junction between In0.5625Al0.4375As0.0625P0.9375 and GaAs, strained to GaAs (001); HSE06+SOC; conduction band step from In0.5625Al0.4375As0.0625P0.9375 to GaAs -0.236 eV; valence band step from GaAs to In0.5625Al0.4375As0.0625P0.9375 -0.646 eV; theoretical band gap of In0.5625Al0.4375As0.0625P0.9375 2.186 eV; theoretical band gap of GaAs 1.304 eV
junction between In0.125Al0.0625Ga0.8125As0.125Sb0.875 and In0.375Al0.625As0.1875Sb0.8125, strained to InP0.8125Sb0.1875 (110); HSE06+SOC; conduction band step from In0.125Al0.0625Ga0.8125As0.125Sb0.875 to In0.375Al0.625As0.1875Sb0.8125 0.128 eV; valence band step from In0.375Al0.625As0.1875Sb0.8125 to In0.125Al0.0625Ga0.8125As0.125Sb0.875 0.144 eV; theoretical band gap of In0.125Al0.0625Ga0.8125As0.125Sb0.875 0.645 eV; theoretical band gap of In0.375Al0.625As0.1875Sb0.8125 0.917 eV
junction between ZnS0.375Se0.25Te0.375 and Zn0.6875Cd0.3125S0.625Se0.375, strained to GaAs (001); HSE06+SOC; conduction band step from ZnS0.375Se0.25Te0.375 to Zn0.6875Cd0.3125S0.625Se0.375 -0.526 eV; valence band step from Zn0.6875Cd0.3125S0.625Se0.375 to ZnS0.375Se0.25Te0.375 0.818 eV; theoretical band gap of ZnS0.375Se0.25Te0.375 2.058 eV; theoretical band gap of Zn0.6875Cd0.3125S0.625Se0.375 2.350 eV
GaAs0.75P0.25/In0.125Al0.875P on GaAs(110); HSE06+SOC; conduction band step from GaAs0.75P0.25 to In0.125Al0.875P -0.157 eV; valence band step from In0.125Al0.875P to GaAs0.75P0.25 0.778 eV; theoretical band gap of GaAs0.75P0.25 1.468 eV; theoretical band gap of In0.125Al0.875P 2.090 eV
junction between Si0.875Ge0.125 and Si0.1875Ge0.8125, strained to Si (001); HSE06+SOC; conduction band step from Si0.875Ge0.125 to Si0.1875Ge0.8125 0.267 eV; valence band step from Si0.1875Ge0.8125 to Si0.875Ge0.125 -0.718 eV; theoretical band gap of Si0.875Ge0.125 1.022 eV; theoretical band gap of Si0.1875Ge0.8125 0.571 eV
junction between Al0.375Ga0.625As and In0.125Ga0.875As, strained to GaAs (110); HSE06+SOC; conduction band step from Al0.375Ga0.625As to In0.125Ga0.875As -0.418 eV; valence band step from In0.125Ga0.875As to Al0.375Ga0.625As -0.286 eV; theoretical band gap of Al0.375Ga0.625As 1.811 eV; theoretical band gap of In0.125Ga0.875As 1.108 eV
junction between In0.8125Al0.1875As and In0.5Al0.5As0.5Sb0.5, strained to InAs (001); HSE06+SOC; conduction band step from In0.8125Al0.1875As to In0.5Al0.5As0.5Sb0.5 0.652 eV; valence band step from In0.5Al0.5As0.5Sb0.5 to In0.8125Al0.1875As -0.198 eV; theoretical band gap of In0.8125Al0.1875As 0.589 eV; theoretical band gap of In0.5Al0.5As0.5Sb0.5 1.042 eV
junction between Al0.3125Ga0.6875P and Al0.125Ga0.875P, strained to Al0.125Ga0.875P (110); HSE06+SOC; conduction band step from Al0.3125Ga0.6875P to Al0.125Ga0.875P 0.123 eV; valence band step from Al0.125Ga0.875P to Al0.3125Ga0.6875P -0.107 eV; theoretical band gap of Al0.3125Ga0.6875P 2.219 eV; theoretical band gap of Al0.125Ga0.875P 2.235 eV